180° ferroelectric domain wall lying in the (21-30) plane of wurtzite GaN, IDB*-type boundary kinked every 2½ cells, advancing by displacement of its kinks, biaxially strained by +1% in the plane normal to the polar axis | r²SCAN+rVV10 (remark: this method missed its lab check) | expansion perpendicular to the domain wall: 5 pm
the 180° domain wall on (11-20) in wurtzite GaP, the armchair inversion boundary, at -3% biaxial strain across the polar axis | r²SCAN+rVV10 (remark: this method missed its lab check) | expansion perpendicular to the domain wall: 8 pm
180° ferroelectric domain wall lying in the (21-30) plane of wurtzite InN, IDB*-type boundary kinked every 2½ cells, advancing by displacement of its kinks, biaxially strained by -4% in the plane normal to the polar axis | r²SCAN+rVV10 (remark: this method missed its lab check; one structure has almost no gap) | expansion perpendicular to the domain wall: 7 pm
180° ferroelectric domain wall lying in the (10-10) plane of wurtzite CdSe, IDB* boundary on {10-10}, -3% equibiaxial strain ⊥ c | r²SCAN+rVV10 (remark: this method missed its lab check) | expansion perpendicular to the domain wall: 9 pm
180° ferroelectric domain wall lying in the (31-40) plane of wurtzite ZnO, IDB*-type boundary kinked every 3½ cells, advancing by displacement of its kinks, biaxially strained by -2% in the plane normal to the polar axis | r²SCAN+rVV10 (remark: this method missed its lab check) | expansion perpendicular to the domain wall: 9 pm
180° ferroelectric domain wall lying in the (11-20) plane of wurtzite MgS, armchair-type inversion domain boundary (IDB) | r²SCAN+rVV10 (remark: this method missed its lab check) | expansion perpendicular to the domain wall: 8 pm
180° ferroelectric domain wall lying in the (11-20) plane of wurtzite ZnS, armchair inversion domain boundary, -2% biaxial strain perpendicular to the c axis | r²SCAN+rVV10 (remark: this method missed its lab check) | expansion perpendicular to the domain wall: 10 pm
180° ferroelectric domain wall lying in the (11-20) plane of wurtzite AgI, armchair inversion domain boundary, -3% biaxial strain perpendicular to the c axis | r²SCAN+rVV10 (remark: this method missed its lab check) | expansion perpendicular to the domain wall: -25 pm